crystal, symmetry, case, method, remark, result
gas-phase dissociative ionization e⁻ + SnH3Et → SnH3⁺ + C2H5 + 2 e⁻, -, -, B2GP-PLYP-D3(BJ)//ωB97X-D3(BJ), not checked against measurements, thermochemical threshold at 0 K 10.28 eV
gaseous SiEt(NMe2), -, name: (dimethylamido)(ethyl)silicon, ωB97M-V//ωB97X-D3(BJ), -, ground-state spin multiplicity (2S + 1) 1
wurtzite AlN doped with 16.7% In on the cation sites, -, "zero external stress, random alloy modelled by one Al40In8N48 SQS", PBEsol, the same calculation in r2SCAN+rVV10 missed its lab check, "high-frequency dielectric constant perpendicular to the c axis 4.99; extraordinary component of the high-frequency dielectric tensor, E ∥ c 5.23"
beta-silicon nitride, No. 176, "silicon–nitrogen divacancy, charge 0, spin 1/2, on the N site with 3 Si at a mean 1.73 Å, about Cs symmetry, nucleus: Si with 4 N at 1.73 to 1.74 Å, 4.04 Å from the atom with the most spin, mean of 2 alike", DD-PBE0 on HSE06 geometries, the isotropic part lacks core polarization, Si-29 contact hyperfine constant -1.95 MHz; anisotropic part b of the silicon-29 hyperfine interaction (where A∥ = a + 2b) -0.54 MHz